Relaxed structures from a DFT study of interstitial H near the interface of amorphous Al2O3 on SnO(001)

They can include metastable forms and reference structures, such as a clean host or a free molecule. Learned potentials proposed many of the starting structures, and made any amorphous part.

A periodic cell (Al50O123Sn48), relaxed in r2SCAN+rVV10:
221
Lattice="10.7281 0 0 0 10.7281 0 0 0 28.4067" pbc="T T T"
Sn 9.961 4.768 1.641
Sn 7.154 7.422 1.643
Sn 1.757 2.044 1.717
Sn 7.089 2.001 1.665
Sn 4.527 4.65 1.664
Sn 9.716 10.144 1.66
Sn 1.834 7.461 1.874
Sn 4.303 10.015 1.883
O 8.55 3.41 2.69
O 5.664 0.624 2.845
O 0.311 0.765 2.843
O 3.232 6.043 2.821
O 5.916 5.989 2.795
O 8.602 6.098 2.773
O 0.361 8.825 2.822
O 8.334 0.749 2.933
O 5.863 3.305 2.919
O 0.495 3.446 2.925
O 3.183 3.354 2.893
O 0.567 6.138 2.921
O 5.727 8.664 2.86
O 8.415 8.784 2.875
O 2.972 0.682 2.978
O 3.038 8.699 3.169
Sn 7.253 4.701 3.927
Sn 9.769 2.101 3.98
Sn 1.864 4.711 4.036
Sn 9.806 7.444 3.985
Sn 7.069 10.074 4.022
Sn 4.448 2.019 4.051
Sn 4.536 7.293 4.057
Sn 1.61 10.135 4.095
Sn 1.772 1.973 6.508
Sn 7.131 1.965 6.498
Sn 4.556 4.619 6.503
Sn 9.92 4.672 6.49
Sn 1.815 7.337 6.504
Sn 7.18 7.335 6.498
Sn 4.387 9.985 6.509
Sn 9.747 10.031 6.504
O 0.359 0.645 7.625
O 5.721 0.598 7.61
O 3.189 3.284 7.631
O 8.556 3.322 7.589
O 3.225 5.967 7.614
O 8.589 6.008 7.624
O 5.76 8.646 7.622
O 0.39 8.688 7.599
O 3.037 0.602 7.676
O 8.398 0.644 7.699
O 0.501 3.327 7.696
O 5.872 3.281 7.723
O 0.549 6.008 7.684
O 5.912 5.963 7.66
O 3.082 8.647 7.735
O 8.444 8.685 7.708
Sn 4.457 1.933 8.802
Sn 9.815 1.98 8.785
Sn 1.875 4.646 8.792
Sn 7.245 4.642 8.787
Sn 4.5 7.296 8.794
Sn 9.862 7.34 8.793
Sn 1.705 10.005 8.798
Sn 7.069 10.007 8.801
Sn 1.795 1.843 11.24
Sn 9.942 4.517 11.217
Sn 7.13 1.892 11.318
Sn 4.638 4.557 11.254
Sn 1.904 7.272 11.252
Sn 7.136 7.289 11.273
Sn 4.384 9.932 11.347
Sn 9.734 9.993 11.265
O 3.254 3.185 12.294
O 3.283 5.894 12.342
O 8.633 5.921 12.316
O 0.381 8.592 12.332
O 0.339 0.56 12.358
O 0.55 3.219 12.424
O 8.592 3.237 12.379
O 0.599 5.917 12.389
O 5.769 8.609 12.447
O 3.015 0.532 12.503
O 8.376 0.537 12.49
O 5.706 0.558 12.451
O 5.907 3.241 12.549
O 5.963 5.914 12.452
O 8.454 8.578 12.541
O 3.074 8.569 12.576
Sn 9.889 7.23 13.33
Sn 1.962 4.514 13.47
Sn 4.444 1.906 13.638
Sn 9.858 1.916 13.609
Sn 7.284 4.58 13.607
Sn 1.679 9.951 13.634
Sn 7.064 9.955 13.641
Sn 4.507 7.214 13.652
O 10.446 4.598 15.516
Al 10.354 6.555 15.85
O 1.468 6.282 16.005
Al 1.34 4.545 16.412
O 3.007 8.801 16.462
O 0.043 8.19 16.677
O 2.554 3.449 16.829
O 8.908 6.048 16.878
Al 1.807 7.708 16.947
Al 9.499 4.372 16.993
O 0.588 1.483 17.186
O 8.592 2.94 17.342
O 8.89 0.018 17.38
Al 2.187 1.979 17.624
Al 3.869 9.705 17.607
O 3.514 0.72 17.726
O 5.822 3.949 17.748
Al 9.843 9.269 17.724
Al 9.716 1.54 17.792
O 0.271 4.676 17.953
O 8.285 8.491 18.007
O 5.628 9.371 18.002
Al 7.342 10.185 18.258
Al 7.054 2.903 18.366
Al 8.35 6.794 18.374
O 4.287 6.852 18.497
O 1.704 7.08 18.638
O 6.725 1.198 18.722
O 6.747 6.55 18.915
Al 5.585 7.871 19.009
Al 5.854 5.012 19.111
O 0.028 9.322 19.231
O 2.961 9.526 19.236
Al 0.494 5.824 19.325
Al 3.308 0.534 19.524
O 9.56 1.722 19.47
O 2.288 1.988 19.525
O 9.436 6.095 19.573
Al 3.264 6.118 19.669
O 7.19 3.993 19.835
Al 1.644 8.442 19.95
O 7.542 10.016 20.009
O 1.934 4.93 20.101
O 4.61 5.136 20.422
Al 6.523 0.735 20.506
O 4.625 0.599 20.647
O 5.692 8.317 20.745
Al 2.114 3.259 20.77
O 0.531 7.068 20.777
Al 10.202 9.632 20.902
Al 9.963 2.062 21.04
O 2.969 7.328 21.011
Al 9.418 6.531 21.378
O 9.027 8.358 21.437
O 1.245 9.505 21.364
O 6.301 2.259 21.471
Al 7.276 8.999 21.526
O 0.629 2.976 21.62
Al 7.288 3.83 21.626
O 10.022 0.438 21.804
O 3.599 3.115 21.754
O 8.872 3.112 21.949
O 7.846 5.729 21.915
Al 4.437 7.879 21.907
Al 4.677 1.762 21.999
Al 1.441 6.305 22.137
Al 4.351 4.79 22.226
O 6.848 10.643 22.173
O 10.559 5.477 22.429
O 4.961 6.451 22.744
O 2.631 5.186 22.905
O 3.767 9.17 22.947
Al 1.978 9.278 22.914
Al 10.122 3.821 23.039
O 6 4.273 23.043
O 6.929 8.189 23.098
Al 6.712 6.311 23.155
O 1.465 7.639 23.361
Al 10.502 0.576 23.524
O 4.389 1.015 23.569
Al 7.4 0.565 23.663
O 1.31 10.536 23.911
O 10.534 2.252 24
O 7.286 2.218 24.184
O 8.981 10.649 24.155
Al 4.651 9.921 24.34
O 9.105 4.328 24.441
Al 5.855 3.292 24.716
O 3.99 3.582 24.668
Al 2.651 4.729 24.654
O 6.413 10.329 24.848
O 7.131 6.566 24.867
Al 6.926 8.384 24.906
Al 3.73 1.749 25.123
Al 1.443 7.308 25.073
O 5.111 8.333 25.225
O 1.066 4.23 25.254
Al 8.364 2.918 25.516
O 2.903 6.321 25.471
O 10.661 6.629 25.596
O 3.593 10.536 25.64
O 2.099 1.764 25.746
Al 0.486 2.464 25.667
Al 10.072 4.947 25.799
O 5.287 1.957 25.922
O 1.426 8.827 25.862
Al 1.668 10.661 25.866
O 6.952 3.963 25.964
O 8.468 8.803 26.047
Al 9.11 10.538 25.951
O 10.693 0.541 26.087
Al 4.322 7.148 26.316
Al 6.316 0.66 26.446
Al 7.048 5.656 26.379
O 8.018 1.119 26.452
O 9.846 3.249 26.541
Al 9.559 7.495 26.75
O 8.731 5.918 26.936
O 5.548 6.19 27.037
Al 3.886 9.924 27.406
O 3.425 8.175 27.453
O 5.536 10.405 27.6
Al 1.592 8.63 27.669
O 2.139 10.347 27.722
O 10.648 8.13 27.946

A periodic cell (Al100HO246Sn96, charge +1), relaxed in HSE06+D3(BJ):
443
Lattice="10.7281 10.7281 0 -10.7281 10.7281 0 0 0 28.4067" pbc="T T T"
Sn 1.746 2.03 1.747
Sn 4.541 4.617 1.703
Sn -0.781 4.708 1.68
Sn -3.571 7.345 1.687
Sn 7.159 7.343 1.692
Sn -1.033 10.094 1.706
Sn 9.697 10.091 1.716
Sn -3.639 12.666 1.715
Sn 7.087 12.665 1.708
Sn 1.744 12.758 1.748
Sn 4.539 15.345 1.699
Sn -0.78 15.436 1.689
Sn 1.825 7.456 1.869
Sn -6.44 9.993 1.897
Sn 4.293 9.991 1.896
Sn 1.822 18.191 1.872
O -2.18 3.33 2.727
O -2.179 14.06 2.734
O 0.295 0.738 2.848
O -2.117 6.018 2.824
O 3.238 6.044 2.806
O -5.025 8.612 2.837
O 5.707 8.612 2.843
O 0.347 8.797 2.85
O 0.295 11.469 2.849
O -2.117 16.744 2.831
O 3.235 16.776 2.802
O 3.188 3.348 2.919
O -4.803 5.931 2.852
O 5.926 5.93 2.857
O 0.578 6.117 2.908
O -2.33 8.703 2.91
O 8.401 8.699 2.915
O -5.083 11.294 2.882
O 5.648 11.295 2.884
O -4.862 13.974 2.948
O 5.864 13.974 2.945
O 3.187 14.077 2.918
O 0.576 16.846 2.908
O 0.347 19.523 2.864
O 0.492 3.421 2.97
O -7.769 11.398 2.986
O -2.408 11.397 2.979
O 2.96 11.397 2.982
O 8.326 11.389 2.966
O 0.492 14.151 2.972
O -7.702 8.7 3.167
O 3.027 8.696 3.164
Sn -0.961 2.048 4.01
Sn -3.476 4.631 3.969
Sn 1.867 4.706 4.041
Sn -0.912 7.387 4.006
Sn -3.681 10.002 4.043
Sn 7.048 10.002 4.043
Sn -0.961 12.774 4.015
Sn -3.476 15.358 3.975
Sn 1.868 15.435 4.04
Sn -0.913 18.112 4.015
Sn -6.206 7.268 4.056
Sn 4.521 7.268 4.06
Sn -9.12 10.114 4.108
Sn 1.606 10.112 4.101
Sn -6.292 12.713 4.072
Sn 4.436 12.713 4.07
Sn 1.768 1.941 6.535
Sn -0.795 4.611 6.518
Sn 4.568 4.579 6.531
Sn -3.539 7.266 6.523
Sn 1.826 7.304 6.529
Sn 7.189 7.266 6.525
Sn -6.349 9.943 6.535
Sn 4.379 9.943 6.535
Sn -0.987 9.972 6.528
Sn 9.741 9.971 6.529
Sn -3.599 12.626 6.525
Sn 7.128 12.626 6.524
Sn 1.768 12.668 6.534
Sn -0.795 15.339 6.518
Sn 4.569 15.307 6.529
Sn 1.826 18.033 6.53
O 0.346 0.602 7.629
O -2.166 3.247 7.598
O 3.196 3.257 7.648
O -2.119 5.933 7.646
O 3.245 5.941 7.628
O -4.97 8.587 7.617
O 0.388 8.647 7.621
O 5.758 8.587 7.618
O -5.021 11.266 7.641
O 0.346 11.33 7.628
O 5.707 11.267 7.64
O -2.166 13.976 7.599
O 3.197 13.985 7.647
O -2.119 16.661 7.648
O 3.245 16.669 7.627
O 0.388 19.375 7.623
O 0.507 3.283 7.735
O -4.797 5.904 7.694
O 0.57 5.965 7.692
O -2.286 8.61 7.728
O 8.442 8.61 7.73
O -7.706 11.304 7.694
O -2.342 11.297 7.72
O 3.022 11.304 7.693
O 8.386 11.297 7.719
O -4.849 13.951 7.735
O 0.508 14.011 7.734
O 5.879 13.95 7.734
O -4.797 16.633 7.695
O 0.57 16.693 7.693
O -7.647 8.619 7.768
O 3.082 8.618 7.767
Sn -0.916 1.918 8.794
Sn -3.47 4.573 8.797
Sn 1.888 4.612 8.803
Sn -6.216 7.255 8.804
Sn -0.856 7.28 8.803
Sn 4.511 7.256 8.805
Sn -3.665 9.937 8.809
Sn 7.062 9.938 8.809
Sn -9.029 9.971 8.807
Sn 1.699 9.971 8.806
Sn -6.274 12.62 8.811
Sn -0.916 12.646 8.794
Sn 4.454 12.62 8.81
Sn -3.47 15.301 8.798
Sn 1.889 15.339 8.803
Sn -0.856 18.008 8.804
Sn -0.761 4.454 11.241
Sn -0.759 15.179 11.241
Sn 1.798 1.813 11.257
Sn -3.565 7.219 11.298
Sn 1.926 7.219 11.284
Sn 7.162 7.22 11.299
Sn -6.34 9.881 11.347
Sn -0.988 9.92 11.283
Sn 4.388 9.882 11.349
Sn 9.74 9.922 11.281
Sn -3.594 12.55 11.318
Sn 1.797 12.54 11.259
Sn 7.135 12.551 11.319
Sn -6.08 15.241 11.281
Sn 4.65 15.24 11.283
Sn 1.929 17.945 11.284
O -7.467 13.883 12.321
O 3.26 13.883 12.324
O -2.047 16.568 12.35
O 0.33 0.51 12.353
O -2.124 3.155 12.37
O -2.05 5.841 12.35
O 0.634 5.867 12.418
O 3.312 5.854 12.38
O 0.388 8.534 12.362
O -4.943 8.552 12.43
O 5.785 8.552 12.432
O 0.33 11.24 12.353
O -2.123 13.882 12.368
O 0.638 16.593 12.421
O 3.311 16.579 12.384
O 0.389 19.261 12.358
O 0.562 3.171 12.468
O -4.728 5.852 12.482
O -7.718 11.226 12.499
O -5.029 11.223 12.457
O -2.361 11.183 12.491
O 3.01 11.227 12.499
O 5.699 11.223 12.458
O 8.367 11.183 12.491
O -4.807 13.904 12.55
O 0.565 13.9 12.473
O -4.726 16.58 12.482
O -7.639 8.535 12.593
O -2.26 8.488 12.58
O 3.088 8.536 12.595
O 8.469 8.487 12.583
O 5.92 13.903 12.552
Sn -0.811 7.16 13.349
Sn -0.809 17.888 13.344
Sn 1.977 4.469 13.508
Sn 1.98 15.195 13.508
Sn -0.869 1.849 13.602
Sn -3.424 4.5 13.61
Sn -9.037 9.913 13.628
Sn -3.666 9.888 13.635
Sn 1.692 9.913 13.631
Sn 7.062 9.888 13.636
Sn -6.276 12.58 13.63
Sn -0.872 12.575 13.601
Sn 4.453 12.578 13.631
Sn -3.424 15.227 13.607
Sn -6.193 7.178 13.663
Sn 4.533 7.177 13.662
O -0.24 4.568 15.642
O -0.23 15.287 15.635
Al -0.326 6.528 15.882
Al -0.32 17.251 15.872
O 1.508 6.27 16.073
O 1.507 16.994 16.094
O -7.655 8.806 16.442
O 3.066 8.823 16.445
Al 1.371 4.547 16.54
Al 1.377 15.264 16.534
O 0.093 8.204 16.674
O 0.09 18.929 16.683
O -1.784 6.066 16.927
O -1.789 16.78 16.898
O 2.573 3.478 17.034
Al 1.867 7.731 16.96
Al 1.864 18.462 16.968
Al -1.186 4.399 17.12
O 2.585 14.23 17.087
Al -1.19 15.11 17.1
O 0.554 1.601 17.344
O -1.847 10.777 17.323
O 8.875 10.789 17.331
O 0.544 12.376 17.33
O -2.087 2.99 17.608
Al -6.875 9.79 17.602
Al 3.846 9.802 17.609
O -2.098 13.712 17.602
Al -0.877 20.03 17.643
Al -0.867 9.293 17.651
O -4.911 14.774 17.701
O 5.809 14.782 17.684
Al -8.553 12.736 17.824
Al 2.161 12.75 17.848
Al -1.04 1.534 17.9
O -7.35 11.434 17.915
O 3.351 11.441 17.939
Al -1.046 12.255 17.89
O -2.427 8.546 17.981
O 8.287 8.554 17.951
O -5.086 9.417 17.993
O 5.637 9.424 17.985
O 0.29 4.723 18.071
O 0.277 15.441 18.071
Al -3.398 10.22 18.195
Al 7.312 10.237 18.184
Al -2.394 17.588 18.331
Al -2.372 6.852 18.387
Al -3.766 13.712 18.403
Al 6.962 13.725 18.386
O -6.373 6.712 18.507
O 4.372 6.693 18.504
O 1.728 7.119 18.662
O -4.022 11.968 18.721
O 6.693 11.986 18.701
O 1.704 17.855 18.685
O -3.976 6.639 18.917
O -3.971 17.376 18.923
Al -4.995 5.148 19.031
Al -5.187 7.911 18.976
Al 5.528 7.919 18.978
Al -4.997 15.886 19.033
O -7.706 9.327 19.116
O 3.059 9.323 19.132
O -0.027 9.439 19.219
O -0.05 20.156 19.226
Al 0.496 5.933 19.377
Al 0.486 16.654 19.35
O -1.149 1.246 19.623
O -1.272 6.208 19.597
O -1.151 11.974 19.61
O -1.278 16.968 19.554
Al 3.228 6.177 19.701
O -8.529 12.683 19.691
O 2.163 12.689 19.719
Al 3.228 16.904 19.699
O -3.657 4.094 19.819
Al -7.724 11.019 19.817
Al 2.996 11.015 19.84
O -3.649 14.817 19.836
Al 1.578 8.585 19.94
Al 1.537 19.335 19.93
O -3.054 10.117 19.979
O 7.651 10.147 19.965
O 1.889 5.033 20.203
O 1.858 15.785 20.253
O 4.558 5.152 20.433
Al 9.514 10.155 20.439
O 4.538 15.872 20.43
Al -1.196 10.08 20.458
Al -4.318 11.493 20.477
Al 6.401 11.539 20.465
O -5.05 8.404 20.703
O 5.675 8.411 20.704
O -6.181 11.309 20.661
O 4.544 11.34 20.66
Al 2.096 3.325 20.812
O 0.542 7.291 20.787
Al 2.083 14.057 20.835
O 0.499 17.964 20.835
O 2.991 7.365 21.044
Al -0.743 2.047 21.092
O -8.865 9.994 21.094
O 1.879 10.003 21.099
Al -0.745 12.753 21.071
O 2.987 18.091 21.055
O -1.793 8.48 21.324
Al -1.372 17.543 21.265
O -1.806 19.278 21.3
Al -1.316 6.693 21.37
O -4.498 13.005 21.435
O 6.224 13.047 21.429
Al -3.504 9.007 21.536
Al 7.198 9.053 21.526
O 0.57 3.083 21.592
Al -3.486 3.897 21.582
O 0.529 13.859 21.605
Al -3.508 14.563 21.585
O -1.885 3.167 21.826
O -0.658 11.14 21.832
O 10.061 11.156 21.841
O -7.165 13.902 21.802
O -1.895 13.858 21.846
O 3.542 13.904 21.823
O -2.868 5.813 21.903
Al -6.253 7.939 21.921
Al 4.457 7.925 21.911
O -2.793 16.606 21.908
Al -6.124 12.517 21.97
Al 4.613 12.532 21.982
Al 1.484 6.431 22.075
O -3.88 10.676 22.109
O 6.835 10.714 22.102
Al 1.607 17.212 22.056
Al 4.342 4.85 22.218
Al 4.343 15.568 22.23
O -0.153 5.6 22.348
O -0.151 16.372 22.58
O -5.752 6.492 22.719
O 5.005 6.494 22.715
Al -8.632 9.501 22.749
Al 2.098 9.466 22.747
Al -0.624 3.922 22.921
O 2.637 5.294 22.894
O 2.625 16.016 22.921
O -6.876 9.223 22.963
O 3.857 9.214 22.963
Al -0.642 14.504 22.982
O -4.688 15.062 22.988
O 6.004 15.06 23.015
Al -4.011 6.343 23.14
O -3.852 8.236 23.089
O 6.9 8.262 23.081
Al -3.983 17.104 23.116
O 1.495 7.839 23.235
O 1.508 18.582 23.231
H -0.413 16.767 23.434
Al -0.233 0.585 23.558
Al -3.358 11.329 23.619
Al -0.226 11.262 23.551
Al 7.37 11.347 23.618
O -6.347 11.8 23.556
O 4.382 11.804 23.561
O -9.37 10.62 23.84
O 1.361 10.59 23.847
O -0.238 2.308 23.911
O -0.208 12.982 23.931
O -1.793 10.672 24.117
O 8.932 10.685 24.106
O -3.437 12.99 24.123
O 7.282 13.003 24.122
O -1.615 4.405 24.336
Al -6.07 9.974 24.363
Al 4.664 9.97 24.358
O -1.592 15.094 24.359
Al 2.662 4.821 24.62
O -6.721 14.397 24.625
Al -4.866 14.075 24.664
Al 5.855 14.072 24.684
O 3.988 14.385 24.655
Al 2.651 15.532 24.655
O -3.593 6.625 24.838
O -4.323 10.389 24.824
O 6.41 10.393 24.819
O -3.553 17.363 24.819
Al 1.456 7.431 24.94
Al -3.808 8.429 24.895
Al 6.929 8.445 24.885
Al 1.47 18.169 24.938
Al 3.733 12.535 25.105
Al -6.998 12.551 25.091
O 1.077 4.298 25.179
O -5.603 8.398 25.246
O 5.14 8.395 25.239
O 1.069 14.996 25.233
O -0.083 17.413 25.317
Al -2.342 2.992 25.411
O 2.9 6.425 25.405
O 2.884 17.147 25.422
Al 0.49 2.551 25.549
O -0.053 6.712 25.455
Al -2.369 13.665 25.469
O -7.131 10.614 25.635
O 3.605 10.603 25.635
Al 0.484 13.22 25.594
Al -0.642 5.024 25.69
O 2.093 12.536 25.704
O -8.638 12.561 25.688
Al -0.638 15.701 25.744
O 1.443 8.891 25.818
Al -9.05 10.724 25.809
Al 1.689 10.7 25.819
O 1.43 19.629 25.801
O -0.048 0.576 25.928
O -3.75 4.022 25.894
Al -1.648 10.577 25.903
Al 9.081 10.594 25.888
O -5.434 12.763 25.876
O 5.292 12.757 25.89
O -3.748 14.747 25.888
O -2.264 8.848 26.012
O 8.481 8.847 25.988
O -0.045 11.29 25.957
Al -3.663 5.705 26.339
Al -6.404 7.205 26.303
Al 4.327 7.203 26.29
Al -3.65 16.435 26.315
O -0.873 3.317 26.43
Al -4.428 11.458 26.422
Al 6.313 11.461 26.428
O -2.719 11.9 26.409
O 8.016 11.898 26.413
O -0.885 13.999 26.459
Al -1.125 18.258 26.592
Al -1.131 7.541 26.66
O -1.957 5.968 26.84
O -1.925 16.673 26.813
O -5.18 6.218 26.982
O 5.568 6.223 26.959
O -7.306 8.234 27.428
O 3.434 8.225 27.431
Al -6.859 9.992 27.408
Al 3.884 9.979 27.406
Al 1.605 8.666 27.615
O -5.217 10.499 27.582
O 5.524 10.491 27.581
Al 1.603 19.394 27.602
O -8.617 10.392 27.675
O 2.13 10.389 27.685
O -0.024 18.782 27.808
O -0.051 8.141 27.87
